Computed values

Formula	Space group	Case	Theory	Remark	Result
ordered Mg2Si0.5Ge0.5	R-3m, no. 166	-	DFT (LDA)	doubtful	lowest ω_opt(Γ) (< 0 if imaginary) 92.73 cm-1
Cd8S2Se3Te3	Pmm2, no. 25	-	SevenNet-l3i5 (machine-learned potential)	-	lowest ω_opt(Γ) (< 0 if imaginary) -97.57 cm-1
WC-type molybdenum monocarbide	-	under uniaxial strain of -1% in the [0001] direction	DFT (LDA)	-	lowest ω_opt(Γ) (< 0 if imaginary) 580.3 cm-1
PdCoOS	R3m, no. 160	-	SevenNet-l3i5 (machine-learned potential)	-	lowest ω_opt(Γ) (< 0 if imaginary) 69.68 cm-1
ilmenite-type cadmium metatitanate	-	ε_biax = -1% in the (0001) plane	DFT-PBEsol	-	lowest ω_opt(Γ) (< 0 if imaginary) 112.4 cm-1; average high-frequency dielectric constant 5.748; n∞ (orientational average) 2.397; extraordinary minus ordinary refractive index -0.134
Cd3SnTe4	P4/mmm, no. 123	-	DFT-PBE	-	lowest ω_opt(Γ) (< 0 if imaginary) 19.69 cm-1
LiGa2	Fm-3m, no. 225	with the lattice vectors of AuGa2	PET-OMAD-S (machine-learned potential)	-	lowest ω_opt(Γ) (< 0 if imaginary) 78.23 cm-1
beta-Ti3Au	Pm-3n, no. 223	ε_biax = -0.8% in the (001) plane	DFT-r2SCAN	-	lowest ω_opt(Γ) (< 0 if imaginary) 105.8 cm-1
SnZnTeSe	R3m, no. 160	-	SevenNet-0 (machine-learned potential)	-	lowest ω_opt(Γ) (< 0 if imaginary) 25.49 cm-1
rock-salt TiN	Fm-3m	-0.75% uniaxial strain along [111]	DFT-PBEsol	-	lowest ω_opt(Γ) (< 0 if imaginary) 538.9 cm-1
InGa3Al2P6	Cm, no. 8	-	MACE-MPA-0 (machine-learned potential)	-	lowest ω_opt(Γ) (< 0 if imaginary) 64.08 cm-1
spinel Ni3O4	-	-	DFT-PBEsol	-	lowest ω_opt(Γ) (< 0 if imaginary) 176.3 cm-1
CdI2-type stannic selenide	-	under uniaxial strain of +1% in the [1-100] direction	MACE-MPA-0+D3(BJ) (machine-learned potential)	-	lowest ω_opt(Γ) (< 0 if imaginary) 116.2 cm-1
YInAl2N4	C2/m, no. 12	-	PET-OMAD-S (machine-learned potential)	-	lowest ω_opt(Γ) (< 0 if imaginary) 144.9 cm-1
wurtzite boron nitride	-	ε_biax = -1.2% in the (0001) plane	DFT-PBE	-	lowest ω_opt(Γ) (< 0 if imaginary) 474.4 cm-1
α-stannous selenide	Pnma, no. 62	(100)-plane biaxial strain: -2.4%, cell clamped out of plane	DFT (LDA)	-	lowest ω_opt(Γ) (< 0 if imaginary) 32.21 cm-1